DFT results

Formula & System & Theory & Remark & Result \\
\hline
amorphous oxide with a metal composition of In:Ga:Zn = 3:1:2 & O vacancy holding one H (charge 0; as H on metal; the missing O was bonded to 3 In and 1 Ga; nearest metals Zn at 1.7 Å, Ga at 1.8 Å, In at 2.5 Å, Zn at 2.9 Å and Zn at 3.5 Å) & DFT-r2SCAN & not checked against measurements; a learned potential made the glass; this form is never the stable one in HSE06 & standard deviation of the full EPR spectrum due to In, Ga and H hyperfine splittings 64.5 mT; residual In, Ga and H hyperfine-induced ESR width without the dominant nucleus (SD of the full spectrum about its centre) 19.6 mT; unpaired-spin participation ratio relative to the cell size (about 170 atoms) 0.048 \\
amorphous oxide with a metal composition of In:Ga:Zn = 1:3:2 & interstitial H (charge 0; as H on metal; nearest metals Zn at 1.8 Å, Ga at 1.9 Å, Ga at 2.8 Å, Ga at 2.8 Å and Zn at 3.1 Å) & LAK on r²SCAN geometries & not checked against measurements; a learned potential made the glass; this form is never the stable one in HSE06 & standard deviation of the full EPR spectrum due to In, Ga and H hyperfine splittings 15.7 mT; residual In, Ga and H hyperfine-induced ESR width without the dominant nucleus (SD of the full spectrum about its centre) 9.0 mT; unpaired-spin participation ratio relative to the cell size (about 170 atoms) 0.037 \\
amorphous InGaZnO4 of low density (4.75 g/cm³) & O vacancy holding one H (charge 0; as H on metal; the missing O was bonded to 1 Ga and 3 Zn; nearest metals Ga at 1.6 Å, Zn at 1.8 Å, Zn at 2.2 Å, Zn at 3.7 Å and Zn at 3.8 Å) & HSE06 on r²SCAN geometries & not checked against measurements; a learned potential made the glass; this form is never the stable one in HSE06 & standard deviation of the full EPR spectrum due to In, Ga and H hyperfine splittings 74.8 mT; residual In, Ga and H hyperfine-induced ESR width without the dominant nucleus (SD of the full spectrum about its centre) 22.2 mT; unpaired-spin participation ratio relative to the cell size (about 170 atoms) 0.033 \\
amorphous oxide with a metal composition of In:Ga:Zn = 5:1:3 & O vacancy (charge +1; the missing O was bonded to 2 In, 1 Ga and 1 Zn; nearest metals In at 2.1 Å, Zn at 2.3 Å, In at 2.6 Å, In at 3.2 Å and Ga at 3.2 Å) & LAK on r²SCAN geometries & not checked against measurements; a learned potential made the glass; it may ionize in a larger cell; this form is never the stable one in HSE06 & standard deviation of the full EPR spectrum due to In, Ga and H hyperfine splittings 425.2 mT; residual In, Ga and H hyperfine-induced ESR width without the dominant nucleus (SD of the full spectrum about its centre) 21.0 mT; unpaired-spin participation ratio relative to the cell size (about 170 atoms) 0.041 \\
amorphous oxide with a metal composition of In:Ga:Zn = 1:1:4 & O vacancy (charge +1; the missing O was bonded to 1 In and 2 Zn; nearest metals Zn at 1.6 Å, Zn at 1.7 Å, Zn at 2.7 Å, In at 3.0 Å and In at 3.1 Å) & LAK on r²SCAN geometries & not checked against measurements; a learned potential made the glass; it may ionize in a larger cell; this form is never the stable one in HSE06 & standard deviation of the full EPR spectrum due to In, Ga and H hyperfine splittings 6.8 mT; residual In, Ga and H hyperfine-induced ESR width without the dominant nucleus (SD of the full spectrum about its centre) 4.8 mT; unpaired-spin participation ratio relative to the cell size (about 160 atoms) 0.055 \\
amorphous oxide with a metal composition of In:Ga:Zn = 2:1:1 & O vacancy (charge +1; the missing O was bonded to 3 In; nearest metals In at 1.8 Å, In at 2.1 Å, In at 2.3 Å, In at 3.1 Å and Ga at 3.3 Å) & LAK on r²SCAN geometries & not checked against measurements; a learned potential made the glass; it may ionize in a larger cell; this form is never the stable one in HSE06 & standard deviation of the full EPR spectrum due to In, Ga and H hyperfine splittings 341.9 mT; residual In, Ga and H hyperfine-induced ESR width without the dominant nucleus (SD of the full spectrum about its centre) 74.8 mT; unpaired-spin participation ratio relative to the cell size (about 170 atoms) 0.059 \\
amorphous oxide with a metal composition of In:Ga:Zn = 3:2:1 & O vacancy holding one H (charge 0; with one electron trapped on metals) & HSE06 on r²SCAN geometries & not checked against measurements; a learned potential made the glass; such forms are almost never the stable ones; most sites may ionize in a larger cell & standard deviation σ of the entire electron paramagnetic resonance spectrum due to indium, gallium and hydrogen hyperfine splittings, mean of 7 sites 292.5 mT; standard deviation σ of the entire electron paramagnetic resonance spectrum due to indium, gallium and hydrogen hyperfine splittings, smallest of 7 sites 68.2 mT; total In, Ga and H hyperfine broadening of the ESR signal (1σ), highest of 7 sites 549.5 mT; site-to-site variability (1σ) of the overall EPR envelope width, taken as a standard deviation, from In, Ga and H hyperfine structure (7 sites) 189.3 mT \\
amorphous In-Ga-Zn oxide (In:Ga:Zn = 2:1:3) & interstitial H (charge 0; as H on metal; nearest metals Zn at 1.7 Å, In at 2.0 Å, Zn at 2.8 Å, Zn at 2.9 Å and Zn at 3.0 Å) & DFT-r2SCAN & not checked against measurements; a learned potential made the glass; the structure isn't a minimum in HSE06; this form is never the stable one in HSE06 & standard deviation of the full EPR spectrum due to In, Ga and H hyperfine splittings 18.2 mT; residual In, Ga and H hyperfine-induced ESR width without the dominant nucleus (SD of the full spectrum about its centre) 13.1 mT; unpaired-spin participation ratio relative to the cell size (about 160 atoms) 0.057 \\
amorphous gallium-zinc oxide (5:1 Ga:Zn) & O vacancy (charge +1; the missing O was bonded to 3 Ga; nearest metals Ga at 1.8 Å, Ga at 2.1 Å, Ga at 2.6 Å, Ga at 3.1 Å and Ga at 3.1 Å) & LAK on r²SCAN geometries & not checked against measurements; a learned potential made the glass; this form is never the stable one in HSE06 & standard deviation of the full EPR spectrum due to In, Ga and H hyperfine splittings 176.5 mT; residual In, Ga and H hyperfine-induced ESR width without the dominant nucleus (SD of the full spectrum about its centre) 3.7 mT; unpaired-spin participation ratio relative to the cell size (about 170 atoms) 0.020 \\
amorphous oxide with a metal composition of In:Ga:Zn = 2:2:1 & interstitial H (charge 0; as H on metal; nearest metals Zn at 1.7 Å, Ga at 1.9 Å, In at 2.9 Å, Ga at 3.1 Å and In at 3.1 Å) & DFT-r2SCAN & not checked against measurements; a learned potential made the glass; the structure isn't a minimum in HSE06; this form is never the stable one in HSE06 & standard deviation of the full EPR spectrum due to In, Ga and H hyperfine splittings 13.2 mT; residual In, Ga and H hyperfine-induced ESR width without the dominant nucleus (SD of the full spectrum about its centre) 6.7 mT; unpaired-spin participation ratio relative to the cell size (about 170 atoms) 0.052 \\
amorphous In-Zn oxide (In:Zn = 1:3) & O vacancy (charge +1; the missing O was bonded to 2 In and 2 Zn; nearest metals Zn at 1.8 Å, Zn at 2.3 Å, In at 2.4 Å, In at 2.6 Å and Zn at 2.8 Å) & DFT-r2SCAN & not checked against measurements; a learned potential made the glass; it may ionize in a larger cell; this form is never the stable one in HSE06 & standard deviation of the full EPR spectrum due to In, Ga and H hyperfine splittings 38.8 mT; residual In, Ga and H hyperfine-induced ESR width without the dominant nucleus (SD of the full spectrum about its centre) 32.9 mT; unpaired-spin participation ratio relative to the cell size (about 150 atoms) 0.107 \\
amorphous In-Ga-Zn oxide (In:Ga:Zn = 1:3:6) & interstitial H (charge 0; as H on metal; nearest metals Zn at 1.8 Å, Zn at 2.4 Å, Ga at 2.7 Å, Ga at 2.8 Å and In at 3.3 Å) & LAK on r²SCAN geometries & not checked against measurements; a learned potential made the glass; the structure isn't a minimum in HSE06; this form is never the stable one in HSE06 & standard deviation of the full EPR spectrum due to In, Ga and H hyperfine splittings 18.6 mT; residual In, Ga and H hyperfine-induced ESR width without the dominant nucleus (SD of the full spectrum about its centre) 1.7 mT; unpaired-spin participation ratio relative to the cell size (about 150 atoms) 0.031 \\
amorphous oxide with a metal composition of In:Ga:Zn = 2:1:2 & O vacancy holding one H (charge 0; as H on metal; the missing O was bonded to 2 In and 1 Ga; nearest metals Ga at 1.6 Å, In at 1.8 Å, In at 3.2 Å, Ga at 3.2 Å and Zn at 3.5 Å) & LAK on r²SCAN geometries & not checked against measurements; a learned potential made the glass; this form is never the stable one in HSE06 & standard deviation of the full EPR spectrum due to In, Ga and H hyperfine splittings 588.5 mT; residual In, Ga and H hyperfine-induced ESR width without the dominant nucleus (SD of the full spectrum about its centre) 8.6 mT; unpaired-spin participation ratio relative to the cell size (about 160 atoms) 0.033 \\
amorphous Ga$_2$O$_3$ (a-Ga$_2$O$_3$) & O vacancy (charge +1; the missing O was bonded to 3 Ga; nearest metals Ga at 1.7 Å, Ga at 1.7 Å, Ga at 2.5 Å, Ga at 3.1 Å and Ga at 3.1 Å) & HSE06 on r²SCAN geometries & not checked against measurements; a learned potential made the glass; this form is never the stable one in HSE06 & standard deviation of the full EPR spectrum due to In, Ga and H hyperfine splittings 92.3 mT; residual In, Ga and H hyperfine-induced ESR width without the dominant nucleus (SD of the full spectrum about its centre) 33.1 mT; unpaired-spin participation ratio relative to the cell size (about 180 atoms) 0.034 \\
amorphous gallium-zinc oxide (1:5 Ga:Zn) & O vacancy (charge +1; the missing O was bonded to 4 Zn; nearest metals Zn at 1.6 Å, Zn at 2.1 Å, Zn at 2.7 Å, Zn at 2.7 Å and Ga at 3.2 Å) & HSE06 on r²SCAN geometries & not checked against measurements; a learned potential made the glass; this form is never the stable one in HSE06 & standard deviation of the full EPR spectrum due to In, Ga and H hyperfine splittings 1.1 mT; residual In, Ga and H hyperfine-induced ESR width without the dominant nucleus (SD of the full spectrum about its centre) 0.5 mT; unpaired-spin participation ratio relative to the cell size (about 150 atoms) 0.050 \\
amorphous oxide with a metal composition of In:Ga:Zn = 1:4:1 & O vacancy (charge +1; the missing O was bonded to 1 In and 2 Ga; nearest metals Ga at 1.5 Å, Ga at 1.8 Å, In at 2.2 Å, Ga at 3.4 Å and In at 3.4 Å) & DFT-r2SCAN & not checked against measurements; a learned potential made the glass; this form is never the stable one in HSE06 & standard deviation of the full EPR spectrum due to In, Ga and H hyperfine splittings 49.5 mT; residual In, Ga and H hyperfine-induced ESR width without the dominant nucleus (SD of the full spectrum about its centre) 32.6 mT; unpaired-spin participation ratio relative to the cell size (about 170 atoms) 0.047 \\